Calculations on surface-bound SiH3N(C(CH3)(NCH(CH3)2))(CH(CH3)2) splitting into surface-bound iPr-amd and SiH3 on NiSi(010) with Ni/Si termination (axes b < a < c) (iPr-amd: N,N'-diisopropylacetamidinate) with harmonic transition-state theory on optB88-vdW//rev-vdW-DF2 (remark: the same calculation in rev-vdW-DF2 missed its lab check on barriers; a pose with a barely broken bond is lower; the surface itself rearranges; the barrier may be too low, as DFT didn't follow the whole path) yield a log10 kb (s⁻¹ per site, unit coverages) at 300 °C of -1.2.
With harmonic transition-state theory on RPBE//rev-vdW-DF2, we obtain for the surface reaction between RuCl2(CO)3* and BH2* giving RuCl(CO)3* and BH2Cl* on ruthenium (0001) (remark: a ligand is bound by another atom than usual; only an estimate, as no saddle converged) a log10 kb (s⁻¹ per site, unit coverages) at 300 °C of 5.7.